Simulation summary

1. MoCu2Al (F-43m): GGA-PBE density of states within about 0.2 eV of the Fermi level 0.813 states/eV per atom, mean Fermi velocity 2.787 10⁵ m/s, spin polarisation near the Fermi level 14.02 %, largest spin moment on one atom 1.115 μB, Drude plasma energy (mean over directions) 3.882 eV, resistivity times mean free path, ρλ (mean over directions) 11.11 10⁻¹⁶ Ω m²
2. CsCl-type CaTl (Pm-3m), +1.12% shear strain between [001] and [110]: PET-OMat-S (machine-learned potential) energy relative to the unstrained cell 0.336 meV/atom, shear stress 0.314 GPa
3. Ta2WSi6 (C222): MACE-MPA-0 (machine-learned potential) (remark: without LO-TO splitting) highest zone-center phonon 412 cm-1
4. SbAl2BN4 (Cm), at 5 GPa: GGA-PBE volume 10.5 Å³/atom